compound & symmetry & system & functional & remark & formation energy from the elements [eV per atom] & lab value \\
\hline
GeSnO2 & Cmc21 & - & LDA & - & -1.39 & - \\
VTa3O10 & P-4 & - & PBEsol & - & -2.73 & - \\
TaSi7C8 & P3m1 & - & PET-OMat-S (machine-learned potential) & - & -0.17 & - \\
PbCsClI2 & Pmmm & - & PBEsol & - & -1.28 & - \\
La2KRbS4 & C2/m & - & PET-OMat-S+D3(BJ) (machine-learned potential) & - & -2.03 & - \\
TaLuO4 & P-4m2 & - & revPBE & doubtful: it includes the strain energy of another functional's geometry & -2.77 & - \\
BiBa2SbO6 & R-3 & - & PBE & - & -2.01 & - \\
Bi3AlSc2 & P-6m2 & - & optB88-vdW & - & -0.33 & - \\
Mn4CoP & P4/mcc & - & MACE-MPA-0 (machine-learned potential) & - & -0.07 & - \\
NbGeC2 & P3m1 & - & MS2 & doubtful: it includes the strain energy of another functional's geometry & 0.28 & - \\
InNi2Tm4Ge4 & C2/m & - & PBE & - & -0.77 & - \\
inverse perovskite PbCa3O & - & - & PBE+D3 & - & -1.65 & - \\
CuCoW2 & P4/mmm & - & AM05 & doubtful: it includes the strain energy of another functional's geometry & 0.41 & - \\
CrTiSr2Te6 & P-3m1 & - & PBEsol & - & -0.77 & - \\
InBSb2 & P-4m2 & - & PBEsol & - & 0.40 & - \\
Al2ZnSe2Te2 & C2 & - & r2SCAN & doubtful: it includes the strain energy of another functional's geometry & -0.76 & - \\
Ag2TaNbO6 & C2 & - & PBEsol & doubtful: it includes the strain energy of another functional's geometry & -1.99 & - \\
Al2SeTe2 & R-3m & - & LDA & - & -0.48 & - \\
GaPbAg4La2 & R-3m & - & r²SCAN+D3(BJ) & doubtful: it includes the strain energy of another functional's geometry & -0.32 & - \\
Bi2SnSe4 & I-4m2 & - & PET-MAD-S 1.6 (machine-learned potential) & - & -0.34 & - \\
rutile VO2 & - & spins ferromagnetic & LDA & doubtful: it includes the strain energy of another functional's geometry & -2.68 & VO2 (tetragonal, P42/mnm): formation enthalpy = -713 kJ/mol \\
Ga4TeSe3 & P-3m1 & P-3m1 order with 17% unlike pairs & r²SCAN+D4 & doubtful: it includes the strain energy of another functional's geometry & -0.59 & - \\
AlLaO3 & I4/mcm & - & r2SCAN & doubtful: it includes the strain energy of another functional's geometry & -3.69 & AlLaO3 (perovskite, R-3c): formation enthalpy = -1801.6 kJ/mol (298 K) \\
HfNbO4 & P21/c & - & PBE & - & -2.91 & - \\